[CCSD(T)//ωB97X-D3(BJ)] protolytic elimination of CH4 from Al(CH3)2(OH) + H2O to form Al(CH3)(OH)2 in the gas phase (remark: the same calculation in ωB97M-V missed its lab check on activation energies): ΔH‡ (298 K, singlet path, vs. separated reactants) = -5.3 kJ mol⁻¹
[HSE06] beta-Ga2O3, calcium substituting for gallium, charge 0, spin 1/2, on the Ga site with 6 O at a mean 2.00 Å, about C1 symmetry, nucleus: O with 2 Ga at 1.91 to 2.07 Å and 1 Ca at 2.32 Å, with the most spin: isotropic ¹⁷O hyperfine constant A_iso = -54.6 MHz, anisotropic part b of the ¹⁷O hyperfine interaction (A∥ = a_iso + 2b) = -126 MHz, CQ(¹⁷O) = -14.2 MHz, EFG asymmetry parameter η = 0.57, atomic spin population (Voronoi partitioning) = 0.855 electrons, s contribution to the site's PAW-sphere spin magnetisation = 0.013 electrons